DFT results

Formula  Space group  System  Method  Result
ordered NiGe0.25Si0.75  #146  -  LDA  lattice parameter a 6.311 Å; unit-cell parameter c 7.833 Å; mass per unit volume 7.221 g/cm³; average nearest-neighbor distance 2.343 Å
CdB2ZrO6  #148  +2% (0001) biaxial strain  rVV10  me* 0.63 m_e
Sr5FeCr4O14  P-3m1  -  PBE+U  volume 14 Å3/atom
Ni2Cu3  #12  -2.4% (001) biaxial strain  EAM (force field)  strain energy per atom 10.02 meV/atom; average in-plane stress (σxx + σyy)/2 (tensile > 0) -6.010 GPa